Task: estimate the RPBE result for a C dangling bond (three Si back bonds) near the interface of SiO<sub>2</sub> with the polar faces of 4H-SiC (0.8 Å into the 4H-SiC from interface 2, the C face, (000-1), of 4H-SiC against SiO2, total charge 0, reaction: C• + H2 → C-H + H) (remark: one path at one site in one model; the same calculation in HSE06 missed its lab check).
Answer: E<sub>IS</sub> − E(DB⁰) − E(H<sub>2</sub>, gas) 0.19 eV, energy at the top of the minimum-energy path relative to the unreacted neutral dangling bond and isolated H<sub>2</sub> 0.98 eV, energy of the reaction-path end point relative to the neutral dangling bond and H<sub>2</sub> at infinite separation 0.52 eV and reaction energy for infinitely separated reactants and products 0.38 eV

Q: What does r2SCAN meta-GGA give for an N dangling bond (backed by two Si) near the interface of Si<sub>3</sub>N<sub>4</sub> on the polar faces of GaN (5.5 Å into the amorphous Si3N4 from interface 1, the Ga face, (0001), of GaN against Si3N4, total charge 0, reaction: N• + H2 → N-H + H) (remark: one path at one site in one model; the released atom ends up bonded, not free; the start is hardly a minimum; not checked against measurements)?
A: The E<sub>IS</sub> − E(DB⁰) − E(H<sub>2</sub>, gas) is 1.10 eV.

Task: estimate the r2SCAN+rVV10 result for a Si dangling bond (backed by three Si) near the interface of HfO2/SiO2 on Si(001) (model 2) (0.6 Å into the Si from interface 1, the upper (001) face of Si against SiO2, total charge 0, reaction: Si• + H2 → Si-H + H) (remark: one path at one site in one model; the same calculation in HSE06 missed its lab check).
Answer: E<sub>IS</sub> − E(DB⁰) − E(H<sub>2</sub>, gas) -0.14 eV, energy at the top of the minimum-energy path relative to the unreacted neutral dangling bond and isolated H<sub>2</sub> 1.02 eV and reaction energy for infinitely separated reactants and products 1.18 eV

Task: estimate the HISS result for a Si₂O≡Si• centre near the interface of SiO<sub>2</sub> on Si<sub>0.75</sub>Ge<sub>0.25</sub>(001) pseudomorphically strained to Si (0.7 Å into the Si0.75Ge0.25 from interface 2, total charge 0, reaction: Si• + H2 → Si-H + H) (remark: one path at one site in one model; the released atom ends up bonded, not free; the same calculation in HSE06 missed its lab check).
Answer: E<sub>IS</sub> − E(DB⁰) − E(H<sub>2</sub>, gas) 0.56 eV, energy at the top of the minimum-energy path relative to the unreacted neutral dangling bond and isolated H<sub>2</sub> 1.18 eV, energy of the reaction-path end point relative to the neutral dangling bond and H<sub>2</sub> at infinite separation 0.57 eV and reaction energy for infinitely separated reactants and products 1.13 eV

Task: estimate the r2SCAN meta-GGA result for a Ge dangling bond (backed by two O and one Ge) near the interface of GeO2 on Ge(001) (model 2) (1.1 Å into the amorphous GeO2 from interface 1, total charge 0, reaction: Ge• + H2 → Ge-H + H) (remark: one path at one site in one model; not checked against measurements).
Answer: E<sub>IS</sub> − E(DB⁰) − E(H<sub>2</sub>, gas) 0.06 eV, energy at the top of the minimum-energy path relative to the unreacted neutral dangling bond and isolated H<sub>2</sub> 1.39 eV and reaction energy for infinitely separated reactants and products 1.43 eV

Q: What does r2SCAN meta-GGA give for a Si dangling bond backed by two O and one Si near the SiO<sub>2</sub>/Si(110) interface (1.4 Å into the amorphous SiO2 from interface 1, total charge 0, reaction: Si• + H2 → Si-H + H) (remark: one path at one site in one model; the released atom ends up bonded, not free; the same calculation in HSE06 missed its lab check)?
A: The E<sub>IS</sub> − E(DB⁰) − E(H<sub>2</sub>, gas) is 0.09 eV, the energy at the top of the minimum-energy path relative to the unreacted neutral dangling bond and isolated H<sub>2</sub> is 0.91 eV, the energy of the reaction-path end point relative to the neutral dangling bond and H<sub>2</sub> at infinite separation is 0.13 eV and the reaction energy for infinitely separated reactants and products is 0.84 eV.

Q: What does HISS give for an N dangling bond (backed by three Ga) near the interface of Al<sub>2</sub>O<sub>3</sub> on GaN(0001) (1.0 Å into the GaN from interface 2, the N face, (000-1), of GaN against Al2O3, total charge 0, reaction: N• + H2 → N-H + H) (remark: one path at one site in one model; the start is hardly a minimum; not checked against measurements)?
A: The E<sub>IS</sub> − E(DB⁰) − E(H<sub>2</sub>, gas) is 0.50 eV.

Q: What does RPBE give for a Si dangling bond (backed by three N) near the interface of Si3N4 on the polar faces of Al0.25Ga0.75N (1.0 Å into the amorphous Si3N4 from interface 2, the N face, (000-1), of Al0.25Ga0.75N against Si3N4, total charge 0, reaction: Si• + H2 → Si-H + H) (remark: one path at one site in one model; not checked against measurements)?
A: The E<sub>IS</sub> − E(DB⁰) − E(H<sub>2</sub>, gas) is 0.49 eV, the energy at the top of the minimum-energy path relative to the unreacted neutral dangling bond and isolated H<sub>2</sub> is 1.13 eV and the reaction energy for infinitely separated reactants and products is 0.87 eV.

Task: estimate the LC-ωPBE result for a N3≡Ga• dangling bond near the SiO<sub>2</sub>/GaN polar-face interfaces (0.7 Å into the GaN from interface 1, the Ga face, (0001), of GaN against SiO2, total charge 0, reaction: Ga• + H2 → Ga-H + H) (remark: one path at one site in one model; the released atom ends up bonded, not free; the reactants have a lower arrangement; not checked against measurements).
Answer: E<sub>IS</sub> − E(DB⁰) − E(H<sub>2</sub>, gas) 0.53 eV